Relaxed structures from a DFT study of an Al vacancy near the interface of Si3N4 on the polar faces of Al0.25Ga0.75N

They can include metastable forms and reference structures, such as a clean host or a free molecule. Learned potentials proposed many of the starting structures, and made any amorphous part.

A periodic cell (Al39Ga110H42N292Si100, charge -3), relaxed in HSE06:
583
Lattice="11.0371 11.4701 0 -11.9201 11.4701 0 -0.3003 -0.2072 23.7841" pbc="T T T"
H -4.188 10.315 0.018
H 7.289 10.345 0.004
N 0.038 6.633 0.524
N -1.725 12.676 0.468
N 9.76 12.672 0.467
N -0.401 18.106 0.529
N -2.305 4.412 0.674
N -2.748 15.885 0.676
N 0.75 3.524 0.832
N 2.127 8.906 0.829
N -0.921 9.686 0.813
N -7.173 11.077 0.77
N 4.304 11.078 0.765
N -4.929 13.453 0.791
N 6.548 13.452 0.781
N -8.087 14.185 0.83
N 3.39 14.19 0.826
N 0.31 14.999 0.83
N -5.828 16.497 0.757
N 5.65 16.499 0.763
N 1.683 20.375 0.847
N -1.355 21.155 0.824
N 3.103 5.805 0.898
N -3.169 7.376 0.92
N -6.232 8.045 0.917
N 5.238 8.049 0.899
N 1.194 11.896 0.913
N -3.615 18.847 0.908
N -4.008 10.423 1.004
N 7.473 10.43 0.99
N -10.283 11.889 0.95
N 2.661 17.283 0.95
Ga -1.329 7.865 1.344
Al -2.225 10.972 1.323
Al 9.249 10.972 1.321
Ga -3.18 13.975 1.252
Ga 8.294 13.971 1.252
Ga -1.786 19.334 1.34
Al 0.406 1.682 1.36
Ga -0.524 4.878 1.398
Ga -3.642 5.577 1.447
Al 4.753 6.277 1.446
Ga 1.801 7.055 1.366
Al 0.843 10.199 1.407
Ga -5.378 11.75 1.428
Ga 6.091 11.747 1.438
Ga -8.559 12.369 1.441
Ga 2.917 12.36 1.444
Al -0.031 13.149 1.353
Ga -6.231 14.667 1.403
Ga 5.247 14.656 1.405
Ga -0.97 16.345 1.397
Ga -4.091 17.055 1.449
Ga 1.347 18.523 1.377
Al 0.396 21.665 1.428
Ga 2.584 4.111 1.454
Ga 6.979 8.64 1.533
Ga -7.576 9.331 1.501
Ga 3.897 9.336 1.528
Ga 2.142 15.569 1.46
Al 4.323 17.739 1.457
Ga -4.485 8.633 1.552
N -2.685 2.52 3.246
N -2.257 10.947 3.231
N 9.235 10.944 3.23
N 0.361 1.76 3.271
N -0.516 4.85 3.303
N 4.812 6.319 3.343
N 1.735 7.099 3.33
N -1.372 7.846 3.293
N 0.852 10.095 3.292
N -0.09 13.237 3.26
N -3.133 13.996 3.253
N -0.96 16.325 3.306
N -1.817 19.317 3.291
N 0.423 21.552 3.33
N 2.575 4.057 3.393
N -3.652 5.552 3.366
N -6.652 6.333 3.374
N 6.954 8.627 3.422
N -7.579 9.325 3.423
N 3.891 9.323 3.429
N -5.395 11.679 3.37
N 6.084 11.679 3.36
N -8.427 12.428 3.383
N 3.045 12.43 3.367
N -6.259 14.793 3.353
N 5.22 14.795 3.354
N 2.13 15.536 3.398
N -4.1 17.027 3.365
N 1.292 18.589 3.368
N -4.528 8.617 3.455
Al 3.042 5.841 3.926
Ga -0.915 9.657 3.94
Ga -10.235 11.923 3.922
Ga 1.249 11.916 3.917
Ga -1.821 12.719 3.942
Ga 9.655 12.716 3.943
Ga -4.925 13.491 3.936
Ga 6.551 13.473 3.942
Al 2.599 17.304 3.925
Ga -1.378 21.123 3.934
Ga 0.805 3.53 3.966
Ga -2.271 4.289 3.953
Ga -0.014 6.619 4.003
Ga -3.136 7.346 3.985
Al -6.259 8.081 4.019
Al 2.129 8.857 4.039
Ga -4.021 10.441 3.975
Ga 7.44 10.437 3.969
Ga -7.133 11.149 4.039
Ga -8.018 14.236 3.991
Ga 3.458 14.216 3.995
Ga 0.36 14.994 3.965
Ga -2.727 15.771 3.957
Al -5.845 16.543 3.985
Al 5.649 16.524 3.979
Ga -0.479 18.085 3.995
Ga -3.608 18.831 3.992
Al 1.698 20.329 4
Al 5.209 8.084 4.061
Ga 4.333 11.124 4.128
N 2.99 5.831 5.839
N 5.365 7.965 5.841
N 1.889 8.778 5.822
N 2.559 17.34 5.847
N -1.368 1.231 5.895
N 0.777 3.538 5.921
N -2.223 4.304 5.899
N -5.367 5.054 5.861
N -0.068 6.517 5.94
N -3.144 7.364 5.917
N -6.285 8.136 5.896
N -9.311 8.862 5.9
N -1.003 9.678 5.875
N -4.076 10.46 5.923
N 7.44 10.469 5.911
N -10.222 11.933 5.893
N 1.234 11.956 5.875
N -1.834 12.713 5.893
N -4.932 13.416 5.904
N 6.593 13.476 5.898
N -8.028 14.216 5.931
N 3.434 14.287 5.924
N 0.325 15.03 5.918
N -2.671 15.779 5.904
N -5.804 16.463 5.86
N -0.456 18.034 5.943
N -3.534 18.831 5.916
N -1.372 21.128 5.884
N -7.115 11.133 5.988
N 4.426 11.378 5.965
Ga -2.7 2.511 6.515
Ga 2.573 4.067 6.522
Al -0.499 4.794 6.526
Ga -3.598 5.561 6.495
Ga -6.7 6.322 6.513
Ga 4.776 6.347 6.495
Al 1.709 7.112 6.463
Ga -1.342 7.885 6.518
Ga -4.496 8.646 6.504
Ga 6.948 8.647 6.485
Al -7.581 9.369 6.525
Ga 0.845 10.139 6.504
Ga -10.646 10.154 6.549
Ga -2.284 10.93 6.541
Ga 9.205 10.918 6.54
Al -5.378 11.684 6.535
Al 6.107 11.71 6.507
Ga 3.02 12.445 6.528
Ga -3.163 13.982 6.511
Ga -6.25 14.723 6.535
Ga 5.223 14.721 6.519
Ga 2.119 15.546 6.517
Al -0.943 16.282 6.521
Ga -4.065 17.05 6.489
Al 1.284 18.576 6.492
Ga -1.797 19.347 6.535
Ga 0.389 1.741 6.558
Ga -8.469 12.441 6.566
Ga -0.055 13.212 6.55
N -0.488 4.785 8.426
N -3.646 5.559 8.435
N 1.713 7.066 8.363
N 6.974 8.635 8.439
N -7.553 9.333 8.417
N -5.387 11.688 8.441
N 6.137 11.71 8.418
N -0.932 16.272 8.421
N -4.095 17.032 8.436
N 1.287 18.578 8.384
N 0.422 1.703 8.532
N -2.707 2.512 8.461
N 2.612 4.008 8.488
N -6.649 6.323 8.476
N 4.824 6.288 8.466
N -1.369 7.917 8.471
N -4.531 8.63 8.451
N -10.627 10.197 8.524
N 0.816 10.224 8.493
N -2.28 10.928 8.498
N 9.221 10.92 8.497
N -8.496 12.473 8.53
N 2.957 12.515 8.502
N -0.032 13.186 8.529
N -3.167 13.98 8.457
N -6.289 14.745 8.498
N 5.193 14.763 8.488
N 2.163 15.503 8.483
N -1.803 19.387 8.481
N 3.926 9.33 8.934
Ga 4.321 11.19 8.934
Ga -2.274 4.314 9.033
Al -5.367 5.037 9.043
Ga -0.035 6.603 9.023
Ga -3.153 7.365 9.011
Al -6.251 8.094 9.028
Al 5.257 8.059 8.976
Ga 2.095 8.854 8.999
Ga -2.728 15.792 9.025
Al -5.819 16.504 9.05
Ga -0.479 18.08 9.027
Ga -3.606 18.842 9.017
Ga -1.388 1.238 9.108
Ga 0.848 3.522 9.131
Ga 3.029 5.83 9.088
Ga -9.323 8.865 9.109
Ga -4.053 10.413 9.084
Ga 7.423 10.408 9.075
Ga -7.168 11.139 9.066
Ga -1.832 12.715 9.104
Ga -4.939 13.472 9.093
Ga 6.548 13.476 9.085
Al -8.023 14.235 9.104
Al 3.452 14.243 9.087
Ga 0.4 14.995 9.124
Ga 2.582 17.297 9.089
Ga -0.917 9.706 9.177
Al -10.202 11.93 9.168
Al 1.282 11.933 9.154
Ga -1.361 21.169 9.188
N -5.344 5.015 10.94
N -3.13 7.388 10.925
N 5.278 8.03 10.906
N -6.264 8.092 10.919
Al 3.91 9.325 10.914
N 4.289 11.179 10.938
N -5.789 16.463 10.948
N -3.566 18.854 10.933
N -2.278 4.319 10.96
N 2.97 5.851 11.046
N -0.016 6.642 10.954
N 2.107 8.808 11.034
N 7.434 10.41 11.049
N -7.212 11.051 11.009
N -8.017 14.236 11.008
N 3.461 14.273 10.998
N -2.722 15.785 10.954
N 2.526 17.329 11.04
N -0.454 18.116 10.954
N -1.405 1.299 11.056
N 0.823 3.5 11.133
N -9.299 8.814 11.082
N -4.049 10.414 11.051
N -10.23 11.927 11.094
N 1.26 11.939 11.101
N -1.848 12.771 11.053
N -4.879 13.447 11.069
N 6.61 13.468 11.063
N 0.38 14.978 11.126
N -0.921 9.766 11.21
N -1.359 21.228 11.214
Ga -0.504 4.874 11.525
Ga -0.952 16.34 11.52
Al 0.355 1.716 11.646
Al -2.689 2.584 11.577
Ga -3.61 5.626 11.576
Ga -6.691 6.276 11.553
Ga 4.788 6.292 11.582
Ga -1.367 7.91 11.598
Ga -4.489 8.598 11.562
Ga 6.972 8.594 11.585
Al -7.55 9.269 11.599
Ga -5.452 11.639 11.594
Ga 6.022 11.642 11.575
Al -0.079 13.185 11.641
Al -3.131 14.051 11.574
Ga -6.248 14.705 11.622
Ga 5.236 14.709 11.616
Ga -4.064 17.096 11.578
Ga -1.825 19.373 11.604
Al 1.682 7.101 11.68
Ga -2.338 11.026 11.736
Ga 9.124 11.029 11.745
Ga -8.442 12.444 11.704
Ga 3.062 12.461 11.678
Al 1.228 18.55 11.675
Ga 2.608 4.076 11.779
Ga 2.163 15.541 11.773
Ga -10.54 10.124 11.86
Ga 0.972 10.115 11.866
H 0.244 1.511 13.226
H -0.209 13.005 13.223
H -8.2 12.585 13.292
H 3.392 12.658 13.297
N -2.537 2.944 13.388
N -5.823 11.482 13.43
N 5.654 11.47 13.409
N -2.977 14.411 13.386
N -0.687 5.199 13.458
N -3.404 5.768 13.497
N -6.473 6.106 13.455
N 5.057 6.057 13.471
N -1.492 7.813 13.497
N -4.503 8.277 13.454
N 6.971 8.268 13.477
N -1.118 16.668 13.454
N -3.831 17.235 13.496
N -1.932 19.283 13.501
N 1.388 7.148 13.562
N 4.047 8.559 13.637
N -7.425 8.689 13.557
N 0.947 18.629 13.551
N 2.95 4.266 13.666
H 4.248 9.561 13.702
N -6.352 14.585 13.743
N 5.129 14.62 13.721
N 2.506 15.753 13.658
N -9.907 9.834 13.821
N 1.589 9.82 13.829
N -2.9 11.473 13.812
N 8.568 11.475 13.812
H -0.021 4.537 13.876
Si -2.328 4.565 13.927
H -7.217 9.623 13.944
H 6.098 14.859 13.95
Si -2.763 16.032 13.925
H -0.45 16.005 13.871
Si -3.084 7.408 14.003
Si -5.993 7.613 14.039
H -5.382 14.844 13.951
Si -3.534 18.878 14.009
Si -0.213 6.843 14.112
Si 5.464 7.597 14.061
Si -0.662 18.31 14.113
Si -7.366 16.105 14.22
Si 4.111 16.118 14.207
H 0.443 2.65 14.301
Si 2.42 8.331 14.312
H 0.011 14.12 14.301
Si 1.937 19.82 14.313
H -2.159 10.978 14.356
H 9.305 10.982 14.358
Si 5.118 12.799 14.404
Si -4.521 11.191 14.49
Si 6.938 11.188 14.483
Si -6.312 12.815 14.452
Si -3.077 13.191 14.566
Si 8.376 13.191 14.566
N 0.55 3.381 15.014
N 0.116 14.856 15.011
Si 2.17 3.9 15.127
Si -10.585 10.604 15.114
Si 0.909 10.59 15.113
N 6.792 12.856 15.134
Si 1.734 15.375 15.121
N -4.657 12.854 15.153
N -10.399 12.274 15.386
N 1.084 12.269 15.377
N -0.8 10.645 15.535
N -1.249 22.121 15.537
N -2.281 4.319 15.597
N -2.711 15.784 15.595
N -3.02 7.853 15.716
N -8.559 14.207 15.716
N 2.922 14.211 15.706
N -3.454 19.324 15.72
N -1.393 1.836 15.769
N 5.7 7.618 15.787
N -5.796 7.656 15.753
N -4.892 10.179 15.792
N 6.582 10.174 15.789
N -7.263 11.94 15.773
N 4.206 11.938 15.767
N -1.817 13.305 15.766
N -0.395 6.785 15.87
N 4.256 16.304 15.943
N -0.829 18.258 15.869
Si -0.871 3.456 16.022
N -8.675 8.05 16.008
Si -1.3 14.925 16.022
N -7.228 16.296 15.957
Si -0.107 0.81 16.134
N 2.781 8.015 16.05
Si -0.535 12.273 16.129
Si -8.9 12.648 16.148
Si 2.581 12.646 16.139
H -2.431 5.115 16.2
H -2.871 16.577 16.198
N 1.938 5.24 16.263
Si -4.448 8.589 16.289
Si 7.026 8.581 16.289
N 1.502 16.723 16.254
Si -1.676 7.582 16.748
Si -7.111 7.932 16.745
Si 4.369 7.924 16.749
Si -2.117 19.052 16.748
N -10.198 10.025 16.755
N 1.287 10.031 16.764
Si -6.212 10.867 16.777
Si 5.257 10.859 16.763
Si -7.398 14.813 16.847
Si 4.088 14.811 16.834
H -5.518 13.523 16.925
H 5.95 13.506 16.901
Si 0.485 5.75 17.004
Si 0.047 17.22 17.004
Si 3.433 5.396 17.061
Si 2.998 16.863 17.052
Si -0.362 10.199 17.154
Si -0.811 21.673 17.155
Si 2.504 9.145 17.446
Si -8.973 9.162 17.446
N -7.24 9.577 17.38
N 4.238 9.572 17.38
N -0.422 4.212 17.466
N -0.854 15.683 17.466
N -6.241 13.826 17.582
N 5.244 13.827 17.57
H -4.671 6.055 17.696
H -5.109 17.522 17.695
N -1.182 8.916 17.791
N -9.332 12.822 17.795
N 2.146 12.831 17.786
N -1.619 20.385 17.792
N -0.15 0.318 17.862
N -2.082 6.434 17.946
N -0.592 11.785 17.86
N -2.518 17.901 17.945
N 3.608 18.174 17.949
N 4.054 6.694 17.964
N -4.403 8.771 18.006
N 7.087 8.77 18.008
N -5.082 11.593 18.035
N 6.399 11.592 18.026
N 3.489 4.004 18.068
N 3.055 15.477 18.058
H -9.9 12.091 18.193
H 1.599 12.09 18.194
N 0.599 6.743 18.442
N 0.161 18.216 18.44
H -3.18 13.616 18.529
H 8.304 13.611 18.512
Si -3.991 17.466 18.649
Si -3.551 5.996 18.65
Si -4.115 10.363 18.731
Si 7.362 10.362 18.725
Si -9.25 14.199 18.8
Si 2.23 14.203 18.793
Si -1.423 3.892 18.903
Si -1.86 15.363 18.903
N -1.835 2.21 18.98
Si -6.023 12.753 19.011
Si 5.462 12.751 18.999
N -2.272 13.682 18.977
N -3.129 4.432 19.197
Si -0.913 6.514 19.23
N -9.372 8.846 19.185
N 2.104 8.841 19.19
N -3.567 15.901 19.198
Si -1.353 17.985 19.227
Si -1.119 0.687 19.28
Si -1.556 12.157 19.275
N -2.507 10.675 19.354
N 8.973 10.675 19.353
Si -1.373 9.299 19.488
Si -1.817 20.77 19.488
Si -4.981 8.128 19.569
Si 6.499 8.129 19.567
Si 4.271 6.279 19.674
Si 3.829 17.749 19.669
N 1.298 3.03 19.826
Si 1.599 7.263 19.789
N -6.945 11.406 19.811
N 4.535 11.413 19.804
N 0.854 14.504 19.819
Si 1.158 18.736 19.787
N -0.552 4.977 19.93
N -0.99 16.451 19.929
N -8.104 13.762 19.979
N 3.364 13.77 19.982
N -6.497 16.374 20.027
N 4.977 16.379 20.022
N 2.558 5.859 20.13
N -3.986 6.863 20.099
N -6.588 7.928 20.118
N 4.895 7.927 20.124
N 2.12 17.333 20.125
N -4.424 18.333 20.099
N -1.587 7.777 20.169
N -4.843 9.756 20.169
N 6.636 9.759 20.166
N -5.523 13.955 20.223
N 5.949 13.959 20.215
N -2.023 19.246 20.169
Si -4.378 4.056 20.293
Si -4.817 15.528 20.295
N -0.029 9.892 20.438
Si -9.763 10.064 20.425
Si 1.718 10.063 20.423
N -9.785 11.79 20.362
N 1.694 11.791 20.356
N -0.471 21.362 20.438
Si 1.121 4.659 20.469
Si 0.68 16.128 20.467
Si 4.782 9.748 20.649
Si -7.026 14.838 20.613
Si 4.448 14.84 20.61
Si -6.698 9.744 20.652
Si -8.152 12.203 20.657
Si 3.328 12.205 20.653
Si 1.125 1.601 20.909
Si 0.685 13.073 20.904
N -0.492 0.936 20.999
H -0.386 10.705 20.953
N -0.933 12.408 20.997
H -0.827 22.176 20.952
Si -2.79 7.373 21.32
H 0.147 8.22 21.348
Si -3.23 18.846 21.317
H -0.293 19.692 21.346
N 0.689 7.359 21.395
N 0.253 18.834 21.397
N -8.341 9.89 21.518
N 3.14 9.896 21.513
Si -4.219 10.093 21.768
Si 7.259 10.095 21.765
N -4.134 4.322 22.03
N -3.548 11.746 22.02
N 7.93 11.75 22.018
N -4.573 15.793 22.03
N 0.764 4.827 22.178
N -1.94 6.028 22.206
N -3.286 8.741 22.169
N 8.202 8.748 22.162
N 5.529 10.156 22.246
N 0.328 16.301 22.178
N -2.377 17.5 22.208
N -5.951 10.151 22.252
N -7.856 12.41 22.331
N 3.626 12.414 22.326
N -7.412 15.11 22.265
N 4.066 15.116 22.264
Si -1.671 1.255 22.386
N 1.666 2.299 22.393
N -1.374 3.034 22.378
H -6.013 6.134 22.389
H 5.464 6.134 22.383
H -4.348 12.288 22.361
H 7.13 12.288 22.366
Si -2.109 12.726 22.385
N 1.226 13.776 22.386
N -1.813 14.507 22.378
Si -0.172 6.239 22.498
Si -0.612 17.71 22.497
Si -2.524 4.404 22.69
Si -2.965 15.876 22.691
Si -7.429 10.83 22.809
Si 4.051 10.831 22.811
Si -6.159 16.218 22.795
Si 5.32 16.216 22.797
Si 0.365 3.35 22.898
Si -8.5 13.884 22.898
Si 2.98 13.883 22.896
Si -0.074 14.822 22.895
H 1.914 8.69 23.595
H -1.28 9.455 23.577
H 1.452 20.157 23.612
H -1.702 20.93 23.587
H -3.521 7.33 23.696
H -6.501 7.888 23.683
H 4.953 7.902 23.666
H -3.965 18.793 23.683
